First-principles data

| Formula | Symmetry | Case | Theory | Energy relative to the P-3m1 order with 12% unlike pairs [meV/atom] |
|---|---|---|---|---|
| NbTiC | P3m1, No. 156 | P3m1 order with 25% unlike pairs | PET-OMat-S (machine-learned potential) | 6.763 |